According to HSE12s+SOC, Sn5Ge3Te4 (Cm) (remark: doubtful: it includes the strain energy of another functional's geometry) has an energy of mixing from Sn2Te and Ge2Te in the Cmcm structure of 62.95 meV/atom.
At the DFT-LDA level, SnGe7Te4 (Cm) (remark: doubtful: it includes the strain energy of another functional's geometry) shows an energy of mixing from Sn2Te and Ge2Te in the Cmcm structure of 18.58 meV/atom.